First-principles data

Compound; Space group; Case; Method; Result
Co3IrAl4; Pmmm; -; hybrid DFT (HSE06); calculated band gap 0.00 eV
SnAl2PbO6; No. 38; -; DFT (r2SCAN); "hole mass (harmonic mean over directions) 1.262 m_e; highest zone-centre vibration of the computed cell 807.0 cm⁻¹"
Ti2HgBr4; C2/m; (010) surface, 3.4 Å film; DFT (r2SCAN); ionization potential 3.93 eV
AlRh2Mg; No. 123; (110) face, 4.2 Å thick film; r²SCAN+SOC; surface energy 2.03 J/m2